When Cu self-diffusion along the Σ3 (111)[1-10] symmetric tilt grain boundary in fcc Cu is calculated with RPBE (remark: the same calculation in r2SCAN missed its lab check), the activation energy for diffusion along [1-10] (including any defect formation energy) is 1.66 eV, the activation energy for diffusion along [11-2] (including any defect formation energy) is 1.66 eV and the change in diffusion activation energy from bulk to boundary (direction of lowest activation energy) is -0.03 eV.
We ran r2SCAN on H diffusion in bulk fcc Al (remark: this method missed its lab check) and found that its sum of migration energy and any defect formation energy is 0.21 eV.
We ran r2SCAN on Ti diffusion in bulk hcp Ru (remark: this method missed its lab check) and found that its sum of migration energy and any defect formation energy is 5.06 eV.